- ZrCl₄ on clean Al(111), non-dissociative adsorption, θ = 0.91 nm⁻²: rev-vdW-DF2 shortest bond from adsorbate Zr to surface Al 2.87 Å